## ordered Cd$_{0.5}$Zn$_{0.5}$S$_{0.875}$Se$_{0.125}$ [P3m1], In$_{Zn}$ (site 3 of 4), 1 in every 12 substituted
HSE06 hybrid DFT results
remark: doubtful
total spin magnetic moment of the cell: 0.500 Bohr magnetons
largest single-site spin moment (m$_{max}$): 0.187 Bohr magnetons

## Mn$_2$CoGe [F-43m], Re$_{Ge}$, 1 in every 8 substituted
PET-OMat-S (machine-learned potential) results
substitutional energy: 1.0 eV

## Fe$_4$Pt$_5$Ni$_4$(101) [I4/m], slab thickness = 6.9 Å
DFT (PBEsol) results
nearest-neighbor distance averaged over all atoms: 2.453 Å
slab thickness d between the centres of the outermost atoms: 6.372 Å
minimum distance between any two atoms: 2.367 Å

## Mo$_2$Zn$_9$Al$_3$ [P-3m1], Zn$_{Mo}^{0}$, 42-atom supercell
HISS results
remark: doubtful: the average over energy may be far from the value at the Fermi level itself, and can even change the other way
density of states within about 0.4 eV of the Fermi energy: 0.182 states/eV per atom